## polar o-HfO₂ co-doped on the cation sublattice with Sr (6.25%) and Mo (6.25%), stress-free, one quasi-random Hf28Sr2Mo2O64 cell, single domain, axis 1 the long one and 3 along the polarization as counted from fluorite
HSE06 results
remark: not checked against measurements
piezoelectric constant d33,f of a clamped film (along c): -6.61 pm/V